caesium tin bromide (#140) | MACE-MPA-0 (machine-learned potential) | formation enthalpy -1.39 eV per atom